Calculations on the (010) surface of Tl2Cu2HfS4 (space group C2/m, no. 12) (5.6 Å film) with LDA yield an ionization potential of 4.73 eV. With HSE06, we obtain for the (100) surface of NaCa3Bi2H (space group Immm, no. 71) (9.2 Å film) an ionization potential of 2.88 eV. With r²SCAN, we obtain for the (11-20) surface of CdSnAsSb (space group R3m) (8.9 Å film) an ionization potential of 4.94 eV. Calculations on the (110) surface of Pb4GeTe5 (space group I4, no. 79) (14.2 Å film) with AM05 yield an ionization potential of 4.38 eV. With r²SCAN, we obtain for the (11-20) surface of MgY2GeO6 (space group R-3, no. 148) (8.1 Å film) an ionization potential of 6.56 eV. Calculations on an isolated sheet of SnPtS2Se2 (space group C2/m, no. 12) (2 layers) with LDA yield an ionization potential of 5.76 eV. Calculations on the (11-20) surface of BaCdOPo (space group P63mc) (11.1 Å film) with MS0 yield an ionization potential of 4.50 eV. Calculations on an isolated sheet of HfPt2S3Se3 (space group Cm, no. 8) (3 layers) with r2SCAN+rVV10 (remark: doubtful) yield an ionization potential of 5.75 eV. With vdW-DF3-opt2, we obtain for the (11-20) surface of Sr2AuN (space group R3m, no. 160) (7.6 Å film) an ionization potential of 2.40 eV. With MGGAC, we obtain for a (010) film of CuInS2 (about 8 Å thick (on the ordered crystal's own axes)) an ionization potential of 5.37 eV. With r²SCAN, we obtain for the (11-20) surface of Rb2NaIrCl6 (space group P-3m1) (10.5 Å film) an ionization potential of 5.62 eV. With r²SCAN, we obtain for a (100) film of Sr2In2O5 (about 14 Å thick (on the ordered crystal's own axes), with Pb for the outermost Sr) an ionization potential of 5.01 eV. With PBEsol, we obtain for the (100) surface of CsPb2Cl5 (space group Immm) (10.8 Å film) an ionization potential of 6.10 eV. Calculations on the (001) surface of GeSi2 (space group I41/amd, no. 141) (12.4 Å film, hydrogen-capped) with r²SCAN yield an ionization potential of 4.97 eV. With PBEsol+D3(BJ), we obtain for the (110) surface of B2NP (space group Pmc21, no. 26) (5.0 Å film) an ionization potential of 5.47 eV. Calculations on a sheet of Mg2CoBr6 (space group P-31m) (1 layer) with rev-vdW-DF2 yield an ionization potential of 6.34 eV. Calculations on an isolated sheet of Cu2MoSe4 (space group P-42m, no. 111) (2 layers) with LAK yield an ionization potential of 5.40 eV. Calculations on the (101) surface of Cu2ZnBr4 (space group I-42m) (5.0 Å film) with EV93 yield an ionization potential of 4.96 eV. With rVV10, we obtain for the (11-20) surface of CuBiS2 (space group R-3m) (8.3 Å film) an ionization potential of 5.17 eV. When Bi2O2Se (I4/mmm) is measured, the ionisation energy is 5.1 eV (n-type, valence band level). Calculations on the (001) surface of Bi2O2Se (space group C2/c) (8.6 Å film) with LDA yield an ionization potential of 6.12 eV. With HSE06, we obtain for the (11-20) surface of Sr2SbBr (space group R-3m) (11.9 Å film) an ionization potential of 3.95 eV. Calculations on the (010) surface of SrCaZnAs2 (space group Cmc21) (8.2 Å film) with r2SCAN+D4 yield an ionization potential of 2.58 eV. With r2SCAN+rVV10, we obtain for an isolated sheet of SnZrO3 (space group R-3, no. 148) (2 layers) an ionization potential of 5.28 eV. With HSE06, we obtain for the (10-10) surface of Ca3STe2 (space group P63/mmc, no. 194) (11.0 Å film) (remark: doubtful: the cells may differ in a second way, such as a distortion that only some of them made, so their differences needn't come from the stated change) an ionization potential of 4.47 eV. With PBEsol, we obtain for the (111) surface of Fr2PdBr6 (space group Fm-3m, no. 225) (18.6 Å film) an ionization potential of 6.02 eV. Calculations on the (110) surface of RbHgF2Br (space group P21/m) (7.8 Å film) with r²SCAN yield an ionization potential of 6.97 eV. Calculations on the (010) surface of BeZnTe2 (space group Cm) (6.2 Å film) with HSE06 yield an ionization potential of 5.84 eV. With HSE06, we obtain for the (100) surface of CaPSe3 (space group P21/c) (11.3 Å film) an ionization potential of 6.05 eV. With r²SCAN, we obtain for the (001) surface of Cs2IrOCl5 (space group Cmcm, no. 63) (12.9 Å film) an ionization potential of 6.52 eV. Calculations on the (11-20) surface of CaZrP2 (space group R3m, no. 160) (5.7 Å film) with LDA yield an ionization potential of 4.26 eV. Calculations on the (001) surface of CaV2O6 (space group C2/c, no. 15) (11.1 Å film) with LDA yield an ionization potential of 7.16 eV. With LDA, we obtain for a sheet of ZrSn3S7Se (space group Pm) (2 layers) an ionization potential of 6.29 eV.